DFT results

## (2×2)-O_hcp/Ru(0001) at θ_O = 0.25, surface Ru atom (bonded to H, O and 9 Ru, and to C of the adsorbate; 1.1 Å below the adsorbate-free surface's top heavy atom) beside the adsorbed product of the step Ru(EtCp)2 → C14H17Ru* + H* (Ru(EtCp)2 dissociates at a C-H bond of an ethyl's CH3), areal coverage of 0.99 per square nanometer
r2SCAN ΔSCF on r2SCAN+rVV10 geometries results
remark: its lab check passed, but had no case like this; the product may have lower forms
Ru 3d5/2 BE (vs. EF, one-point calibration to experiment): 280.15 eV
binding energy offset of the ruthenium 3d5/2 photoemission peak from the substrate's own peak: 0.15 eV
Ru 3d5/2 core-level shift excluding final-state screening, relative to the same line of the substrate: 0.25 eV
final-state term of ΔEB(Ru 3d5/2) relative to the substrate peak: -0.10 eV

## pristine RuAl (110) facet, surface Ru atom (bonded to 6 Al and 4 Ru, and to S of the adsorbate; 0.1 Å above the adsorbate-free surface's top heavy atom; one of 2 alike) beside reacted COS (split into CO (on Ru) and S (on Al and Ru)), areal coverage of 1.00 per square nanometer
r2SCAN ΔSCF on r2SCAN+rVV10 geometries results
remark: its lab check passed, but had no case like this; its calibration, in a metal, may not carry over; other products may be lower
Ru 3d5/2 BE (vs. EF, one-point calibration to experiment): 278.99 eV